When interstitial fluorine in amorphous InGaZnO₄ quenched at 3 K/ps (-1 charge state, F as fluoride coordinated to one Ga (1.93 Å) and two Zn (2.12, 2.23 Å)) is calculated with r²SCAN (remark: a learned potential made the glass), the ω_max of the defect (harmonic, host fixed) is 401 cm^-1 and the net Bader charge of that fluorine atom is -0.80 e.